Computed values

Na$_{2}$U$_{2}$PuSe$_{6}$ (space group C2/m, monoclinic); r²SCAN+rVV10; E$_{VBM}$ − E$_{VBM}$(opposite spin): 1.83 eV; spin splitting between the conduction band edges: 1.16 eV
KSrFeAmO6 (space group F-43m); r²SCAN+U; E$_{VBM}$ − E$_{VBM}$(opposite spin): 0.49 eV; spin splitting between the conduction band edges: 1.56 eV
In$_{3}$CrF$_{6}$ (space group R-3, rhombohedral); r²SCAN+U; E$_{VBM}$ − E$_{VBM}$(opposite spin): 0.01 eV; spin splitting between the conduction band edges: 0.49 eV
Ca$_{6}$Co$_{5}$O$_{15}$ (space group C2, monoclinic); r²SCAN+U; E$_{VBM}$ − E$_{VBM}$(opposite spin): 0.02 eV; spin splitting between the conduction band edges: 0.24 eV
MnKRb₂O₄ (space group Imm2); r²SCAN+U; E$_{VBM}$ − E$_{VBM}$(opposite spin): 1.20 eV; spin splitting between the conduction band edges: 0.27 eV
V$_{4}$(P$_{4}$O$_{13}$)(PO$_{4}$)(P$_{2}$O$_{7}$) (space group P-1, triclinic); r²SCAN+U; E$_{VBM}$ − E$_{VBM}$(opposite spin): 1.73 eV; spin splitting between the conduction band edges: 1.15 eV
TlHgPuBr6 (space group P-31c); r²SCAN+U; E$_{VBM}$ − E$_{VBM}$(opposite spin): 0.36 eV; spin splitting between the conduction band edges: 0.12 eV
β-KCeF$_{4}$; r²SCAN+U; E$_{VBM}$ − E$_{VBM}$(opposite spin): 4.23 eV; spin splitting between the conduction band edges: 0.87 eV